Calculated properties

At the r²SCAN+U+rVV10 level, Cu2VO5 in P21/c shows a net magnetic moment μ of 0.00 μB per atom.

At the r2SCAN level, Sc5S3 in Pnma shows a net magnetic moment μ of 0.00 μB per atom.

According to r2SCAN, Ti8C4O3 in C2/m has a net magnetic moment μ of 0.00 μB per atom.

According to r2SCAN, La3Al4 in Immm has a net magnetic moment μ of 0.00 μB per atom.

At the r2SCAN level, Cu2Mo3Se4 in P-1 shows a net magnetic moment μ of 0.00 μB per atom.

At the r2SCAN level, Pt3Sb in I4/mmm shows a net magnetic moment μ of 0.00 μB per atom.

At the r²SCAN+rVV10 level, HfTaGe in I4/mmm shows a net magnetic moment μ of 0.00 μB per atom.

According to r²SCAN+D4, RhGeTe4 in C2/m has a net magnetic moment μ of 0.00 μB per atom.

At the HSE06 level, Pb7Ni8SnI8O48 in C2 (remark: the magnetic order is undecided) shows a net magnetic moment μ of 0.00 μB per atom.

According to r2SCAN, HgGaAlO4 in Imma has a net magnetic moment μ of 0.00 μB per atom.

At the r²SCAN+U level, Li2MnW2O8 in P-1 shows a net magnetic moment μ of 0.00 μB per atom.

At the r²SCANh level, Ag40InSb7S32 in Cm shows a net magnetic moment μ of 0.00 μB per atom.

According to r2SCAN, V2Ru3Be in P4/mmm has a net magnetic moment μ of 0.00 μB per atom.

According to r²SCAN+rVV10, Tl2Ag2TiS4 in I-42m has a net magnetic moment μ of 0.00 μB per atom.

At the r2SCAN level, UTc2Ni in I4/mmm (remark: the magnetic order is undecided) shows a net magnetic moment μ of 0.00 μB per atom.

According to r2SCAN, Pd5Ga3 in Pbam has a net magnetic moment μ of 0.00 μB per atom.

According to HSE06+D3, Bi3SbTe6 in P21/m has a net magnetic moment μ of 0.00 μB per atom.

At the HSEsol level, MgCd15Zn16Se32 in I-4m2 shows a net magnetic moment μ of 0.00 μB per atom.

According to r2SCAN, Y2Mo2C3 in C2/m has a net magnetic moment μ of 0.00 μB per atom.

At the rev-vdW-DF2 level, WS5 in Cmcm shows a net magnetic moment μ of 0.00 μB per atom.

According to r²SCAN+D4, Mo7CS16 in Cm has a net magnetic moment μ of 0.00 μB per atom.

At the r²SCAN+rVV10 level, Ga4As3Se in I-42m shows a net magnetic moment μ of 0.00 μB per atom.

At the PBE0 level, scheelite ScVO4 shows a net magnetic moment μ of 0.00 μB per atom.

At the r²SCAN+rVV10 level, AgCuHgSnTe4 in I-4 shows a net magnetic moment μ of 0.00 μB per atom.

At the r2SCAN level, BaMn3O6 in C2/m (remark: the magnetic order is undecided) shows a net magnetic moment μ of 0.39 μB per atom.

At the r2SCAN level, Co8Rh15TiS32 in R3m shows a net magnetic moment μ of 0.01 μB per atom.

At the r²SCAN+rVV10 level, Na2HgSnS4 in I-4 shows a net magnetic moment μ of 0.00 μB per atom.

According to r2SCAN, Ti5Sn in Cmcm has a net magnetic moment μ of 0.00 μB per atom.

According to r²SCAN+rVV10, CdZr6N4 in Cmcm has a net magnetic moment μ of 0.00 μB per atom.

At the r2SCAN level, Ba3Ru2O9 in R-3c shows a net magnetic moment μ of 0.29 μB per atom.

At the r²SCAN+rVV10 level, Ba3In2 in C2/c shows a net magnetic moment μ of 0.00 μB per atom.

At the r²SCAN+rVV10 level, wurtzstannite Cu2ZnSnS4 shows a net magnetic moment μ of 0.00 μB per atom.